Calculated properties

* H-covered Ge(001)-2×1, with its top layer of Si, those unreacted Si-H bonds that were held in place (14 per cell) around the step H* + H* → H2(g) (with both atoms from the first of two neighbouring top atoms that aren't dimerised (SiH-H and SiH-H); each site atom also has an outer H), 2.6 nm² cell: finite-field PBEsol (remark: not checked against measurements; each bond is taken as a local mode) total stretching-mode intensity IIR before the reaction step (surface-normal field) 212 km/mol
* α-cristobalite SiO2(101) with 4.9 single silanols per nm², those unreacted O-H bonds that were held in place (4 per cell) around the step Zn-O-H* + Hf(NMe2)4 → Zn-O-Hf(NMe2)3* + HNMe2 (earlier: ZnMe2 binds at O-H and loses Me as CH4, then H2O replaces the grafted group's Me with OH, releasing CH4), 1.6 nm² cell: finite-field PBEsol (remark: not checked against measurements; each bond is taken as a local mode) total stretching-mode intensity IIR before the reaction step (surface-normal field) 26 km/mol
* H-covered Si(001)-2×1, those unreacted Si-H bonds that were held in place (14 per cell) around the step H* + H* → H2(g) (with both atoms from the first of two neighbouring top atoms that aren't dimerised (SiH-H and SiH-H); each site atom also has an outer H), 2.4 nm² cell: finite-field PBEsol (remark: not checked against measurements; each bond is taken as a local mode) total stretching-mode intensity IIR before the reaction step (surface-normal field) 182 km/mol
* β-Si3N4(0001) surface terminated with 6.0 NH2 and 6.0 NH per nm², those unreacted N-H bonds that were held in place (20 per cell) around the step N-H* + Ru(EtCp)(dmpd) → N-Ru(EtCp)* + Hdmpd (dmpd = 2,4-dimethylpentadienyl), 1.5 nm² cell: finite-field PBEsol (remark: not checked against measurements; the product may have lower forms; each bond is taken as a local mode) ΣI_IR of their stretches (after the step, E ∥ surface normal) 166 km/mol
* hydroxyl-covered monoclinic ZrO2(-111) with 4.5 bridged OH groups per nm², those unreacted O-H bonds that were held in place (1 per cell) around the step O-H* + HfCl4 → O-HfCl3* + HCl, 1.3 nm² cell: finite-field PBEsol (remark: not checked against measurements; the product may have lower forms; each bond is taken as a local mode) ΣI_IR of their stretches (after the step, E ∥ surface normal) 7 km/mol
* hydrogen-terminated 4H-SiC(000-1) surface with bilayer-high steps, those unreacted Si-H bonds that were held in place (3 per cell) around the step SiH2(g) + H* → SiH3* (at a surface Si atom at a step's edge; with very narrow terraces), 2.6 nm² cell: finite-field PBEsol (remark: not checked against measurements; the product may have lower forms; each bond is taken as a local mode) ΣI_IR of their stretches (after the step, E ∥ surface normal) 12 km/mol
* In0.5Ga0.5P(001)(2×2)-H, those unreacted P-H bonds that were held in place (3 per cell) around the step Zn(CH3)2(g) + H* → ZnCH3* + CH4(g) (at a surface P atom; with one H on each dimer), 1.3 nm² cell: finite-field PBEsol (remark: not checked against measurements; the product may have lower forms; each bond is taken as a local mode) ΣI_IR of their stretches (after the step, E ∥ surface normal) 5 km/mol